Calculated properties

Task: estimate the r²SCAN result for PtRh3O7 (No. 2).
Answer: calculated band gap 0.19 eV

Q: What does HSE06 give for TlBaLaSc2Se2S4 (Cc)?
A: The calculated band gap is 2.36 eV.

Task: estimate the r²SCAN result for La3Ag3Sc4Ge6O24 (I4122).
Answer: calculated band gap 2.61 eV

Q: What does HSE06 give for Na4CdP2 (No. 24)?
A: The calculated band gap is 1.11 eV.